{"compound": "AlAsSiSe", "space_group": "P3m1", "method": "LDA", "remark": "doubtful", "ε(0)": 10.4}
{"compound": "magnesium indium selenide (MgIn₂Se₄)", "space_group": "P4̄2m", "method": "r2SCAN", "calculated minimum direct energy gap [eV]": 1.594}
{"compound": "CuPdSbO", "space_group": "P4/nmm", "system": "in the unit cell of PdCuAsO", "method": "MS-PBEl", "D(E) averaged from about 0.2 eV below to about 0.2 eV above E_F [states/eV per atom]": 0.413}
{"compound": "In₂V₃TiHf₂C₂", "space_group": "Fmmm", "method": "r2SCAN", "average nearest-neighbor distance around V (CN = 2) [Å]": 2.021}